Calculated properties

| compound | space group | case | functional | mean width of the phonons, as a share of their frequency, at 300 K by the Boltzmann equation in r2SCAN+U [%] | share of the lattice thermal conductivity that is tunnelling between modes at 300 K by the Boltzmann equation in r2SCAN+U [%] |
|---|---|---|---|---|---|
| LaMoO3 | Pnma, No. 62 | temperature: 300 | Boltzmann equation in r2SCAN+U | 2.20 | 7.18 |